First-principles data

one H2 molecule on free-standing monolayer h-BN with a six-atom hole (one ring) whose 6 rim atoms each carry one H by r2SCAN+rVV10 (remark: r2SCAN+rVV10 missed its lab check on the few such cases measured) -> ΔETS for permeation (vs. free gas) 0.64 eV, physisorption energy (negative if bound) -0.045 eV, permeation barrier height E(TS) − E(physisorbed) 0.68 eV
single CH4 molecule on a suspended graphene membrane with a nanopore left by one missing six-membered ring and 6 nitrogen atoms replacing the rim carbons by r2SCAN+rVV10 (remark: r2SCAN+rVV10 missed its lab check on the few such cases measured; the molecule can also react with the sheet) -> ΔETS for permeation (vs. free gas) 1.19 eV, physisorption energy (negative if bound) -0.187 eV, permeation barrier height E(TS) − E(physisorbed) 1.38 eV